Simulation summary

We ran DFT-LDA on MoZrS2Te2 [P-6m2, No. 187] (remark: doubtful: it includes the strain energy of another functional's geometry) and found that its ΔEf is -0.91 eV per atom. When Co6Ir [R-3m, No. 166] is calculated with PBEsol+DMFT, the largest lasting magnetic moment of any d shell in the paramagnetic regime is 0.913 μB, the max. instantaneous d moment is 1.669 μB and the effective mass enhancement is 2.289. We ran HSE on PbBa4Br10 [I4/m, No. 87] (remark: doubtful) and found that its orientationally averaged effective hole mass (harmonic average) is 1.004 m_e. We ran SevenNet-l3i5 (machine-learned potential) on CuAu7 [I4/mmm, No. 139] and found that its average volume per atom is 17.4 A^3/atom. When silicon tetrachloride (SiCl4) [I-43m, No. 217] is calculated with DD-r2SCANH, the theoretical direct gap Eg,dir is 10.75 eV. When CuNb2CS2 [P3m1, No. 156] is calculated with RPA@r2SCAN, the ΔEf is -0.89 eV per atom. We ran rVV10 on C10H12As2O4 [P-1, No. 2] and found that its modulus of rigidity (Hill average) is 4.78 GPa, its VRH Young's modulus is 12.82 GPa and its Voigt-Reuss-Hill Poisson ratio ν_VRH is 0.340. We ran GGA-PBEsol on WUB4 [Cmmm, No. 65] (ε_biax = +3% in the (001) plane) and found that its unit-cell edge length a is 7.533 Å, its b-axis lattice constant is 9.606 Å, its unit-cell edge length c is 3.482 Å, its mass per unit volume is 12.26 g/cm³, its mean nearest-neighbour distance is 2.003 Å and its min. U–1NN distance is 2.651 Å. We ran PET-MAD-S 1.6 (machine-learned potential) on Ga2B2As3Sb [P3m1, No. 156] (ε_biax = +1% in the (10-10) plane) and found that its strain energy is 2.437 meV atom⁻¹ and its average in-plane normal stress (+ tensile, − compressive) is 1.927 GPa. When Ir6PtNi [P4/nmm, No. 129] is calculated with GGA-PBEsol, the magnetic moment per atom is 0.08 μ_B/atom. When Al10WTi [P312, No. 149] (ε_biax = +1.5% in the (0001) plane) is calculated with EAM (force field), the average volume per atom is 17.3 A^3/atom. When ordered HfGe0.5Si0.5O4 [P-4m2, No. 115] (ε_biax = +0.5% in the (001) plane) is calculated with GW (G0W0@PBEsol), the theoretical energy band gap is 4.93 eV.